| formula | symmetry | system | functional | remark | result |
|---|---|---|---|---|---|
| WC | P-6m2, No. 187 | diffusion of interstitial Mg | PBEsol on r2SCAN geometries | not checked against measurements | barrier to migration parallel to the (001) plane 2.57 eV; upper-bound activation energy for migration in three dimensions 4.63 eV; transition-state solution energy of Mg, highest saddle, vs. elemental bulk Mg 11.57 eV |
| clean GaAs(001)-β2(2×4) | - | reaction H2S(g) → SH* + H* (dissociative adsorption) at the two atoms of one dimer (bare As and bare As), the dimer is a top one, 2.55 nm² cell | transition-state theory on rev-vdW-DF2//r2SCAN+rVV10 | r2SCAN+rVV10 missed its lab check on barriers; the saddle may be that of another motion | log rate (base 10, s⁻¹ per free site) with the gas at 1 Torr as the initial state, at 400 °C -2.3; log rate (base 10, s⁻¹ per free site) with the gas at 1 Torr as the initial state, at 550 °C -1.5; log rate (base 10, s⁻¹ per free site) with the gas at 1 Torr as the initial state, at 700 °C -0.9; log10 of the rate constant in s⁻¹ from an intermediate at 400 °C 2.1; log10 of the rate constant in s⁻¹ from an intermediate at 550 °C 4.0; log10 of the rate constant in s⁻¹ from an intermediate at 700 °C 5.2 |
| the reaction cyclo[CH(O)CHCHCHCHCH]* → C6H6* + O* on Ru(0001) | - | - | r2SCAN+rVV10//rev-vdW-DF2 | the same calculation in rev-vdW-DF2 missed its lab check | transition-state energy relative to the adsorbed reactant 0.47 eV |
| hydroxylated α-cristobalite SiO2(101) (single silanols, 4.9 OH/nm²) | - | C atom (in CH3O3S; bonded to 3 H and S) of the adsorbed product of the step OH* + MeSO3H → O3SMe* + H2O, surface coverage 0.61 nm⁻² | r2SCAN ΔSCF on r2SCAN+rVV10 geometries | its lab check passed, but had no case like this; the product may have lower forms | C 1s BE (vs. E_vac of the adsorbate-free surface, one-point calibration to experiment) 291.78 eV |